When a Fe$_{\mathrm{Al}}$ center in α-aluminum(III) oxide [R$\bar{3}$c, No. 167] (charge +1, 2 unpaired electrons, no free-carrier scattering, 1e20 defects/cm³, averaged over directions) is calculated with r2SCAN + T-matrix and Boltzmann transport (remark: this method missed its lab check on dopants that give free carriers; the defect's scattering is probably a little low; leaves out scattering by the defect's spin or reorientation; the change in the bonds probably reaches beyond the atoms calculated), the 200 K lattice thermal conductivity is 64.3 W/mK, the 400 K lattice thermal conductivity is 25.1 W/mK and the 600 K lattice thermal conductivity is 16.3 W/mK. We ran HSEsol on Al on Si's site next to interstitial F in alpha-quartz SiO2 [P3221] (in its lowest form at each charge) (remark: the pair may not be bound; not checked against measurements) and found that its algebraically smallest eigenvalue of P$_{ij}$, the elastic dipole tensor, in the -2 charge state with E$_F$ at the valence-band edge (positive if the crystal expands) is 4.9 eV, its intermediate principal value of the elastic dipole tensor (positive = expansive) for charge state -2, Fermi level at the VBM is 6.8 eV and its maximum eigenvalue of the elastic dipole tensor P$_{ij}$ for q = -2 and E$_F$ = E$_{VBM}$ (positive = expansive) is 11.6 eV. We ran r2SCAN on an O atom (bonded to 1 In, 1 Ga and 1 Zn at 1.81 to 2.13 Å) in amorphous In-Ga-Zn-O (In:Ga:Zn = 1:2:1) (defect-free, quenched sample 6) (remark: such values missed their lab check; a learned potential made the glass) and found that its nuclear quadrupole coupling constant C_Q of ¹⁷O is 3.79 MHz and its η (EFG) is 0.45. We ran PBEsol (partly with r2SCAN force constants) + T-matrix on As on Zn's site in ZnInGaO4 [R3m] (ordered model, charge +1) (remark: not checked against measurements; the defect's scattering is probably a little low; a charged defect's resonance can depend on the cell's size; the real, disordered material conducts heat much less well; rough, as it relaxed to another structure than r2SCAN's; that move may be an artifact of one k-point) and found that its lowest frequency of resonant phonon scattering, identified from phase shifts, sharp or broad is 1.8 THz. When a Re$_{\mathrm{Zn}}$ center in B4 zinc monoxide (net spin 2 μB at charge +3 and 3 μB at charge +2) is calculated with r2SCAN + one-dimensional multiphonon theory with HSE06 coupling (remark: from an extrapolated curve; such values missed their lab check badly, and real capture can be far faster), the direct non-radiative multiphonon capture cross-section for electrons at 300 K, defect initially in charge state +3 is 7.9e-16 cm². When aqueous-phase Si–N bond cleavage by H2O in the silicon nitride model cluster SiF$_3$-N(SiH$_3$)$_2$ (6 further explicit waters, in pure water, associative path) is calculated with ωB97M-V/SMD//B3LYP-D4 (remark: this method missed its lab check; the vibrations don't confirm a saddle; ωB97M-V's Si-N barriers are far below those from measured etch rates), the largest free energy barrier at 25 °C measured from the reactants or any preceding minimum is 33.4 kJ/mol and the common logarithm of the transition-state theory (TST) rate per bond per second in pure water at 25 °C is 6.9. We ran RPBE ΔSCF on r2SCAN+rVV10 geometries on an N atom (bonded to 2 C and Hf, and to Mo of the surface; one of 3 alike) of intact adsorbed Hf(NEtMe)4 on pristine Mo(110) (coverage 0.65 per nm²) (remark: its lab check passed, but had no case like this) and found that its N 1s binding energy (referenced to the Fermi level, calibrated to one measured line) is 398.67 eV. We ran HSE06 on a Tc$_{\mathrm{Zr}}$ center in monoclinic zirconium(IV) oxide (net spin 2 μB at charge +1 and 3 μB at charge 0) (remark: such values missed their lab check) and found that its luminescence band width at 0 K for capture of an electron by the defect with charge +1 is 0.59 eV. We ran r2SCAN+rVV10 on the reaction O-H* + SiH2(NHtBu)2 → O-SiH2(NHtBu)* + tBuNH2 (first ligand exchange) on monoclinic HfO$_2$($\bar{1}$11) bearing 2.3 terminal OH and 2.3 bridging OH per nm² (hydroxylated) (1.31 nm² cell) (remark: the saddle may be that of another motion) and found that its ΔZPE (separated reactants → transition state) is 0.08 eV. When an added bromine atom in amorphous TaN (in one cell, at the highest saddle of the easiest endless path, with nearby atoms Ta 2.48, N 2.55, Ta 2.56, Ta 2.68, Ta 2.77, Ta 2.79, Ta 2.79, Ta 3.07 Å away, without zero-point energy) is calculated with RPBE on rescaled r2SCAN geometries (remark: not checked against measurements; a cell of the glass isn't fully settled; the settled glass's own saddles weren't calculated, which makes the barrier unsure; for H in metallic glasses such barriers are mostly above the measured ones; a learned potential made the glass), the permeation activation energy (per atom, referenced to gas-phase Br$_2$) is 5.31 eV. We ran LC-ωPBE-D3(BJ)/SMD//B3LYP-D4 on the aqueous cleavage of the Si-Ge bond of SiH2(GeH3)-GeH3 (a cluster model of SiGe) by HF (4 further explicit waters, etchant at 1 mol/L, associative path) (remark: this method missed its lab check; a structure keeps a stray imaginary mode; ωB97M-V's barriers for Ge and SiGe are far above those from measured etch rates) and found that its largest free energy barrier at 25 °C measured from the reactants or any preceding minimum is 114.3 kJ/mol and its log10(k$_{Eyring}$/s⁻¹) per bond at 25 °C with 1 mol/L etchant is -7.2. When the Si(OH)$_3$-SiH$_2$SiH$_3$ silicon model cluster at the second transition state of aqueous H$_2$O$_2$ oxidation of its Si-Si bond (3 further explicit waters, etchant at 1 mol/L, multistep oxidation; at this point: Si-O forms, Si-Si breaks, O-O breaks and H transfer) is calculated with ωB97M-V/SMD//B3LYP-D4, the bond order (Wiberg) of the Si–Si linkage to the departing fragment is 0.60, the intrinsic atomic orbital (IAO) charge on the Si center is 1.64 e and the charge of the departing Si atom in the intrinsic atomic orbital basis is 0.15 e.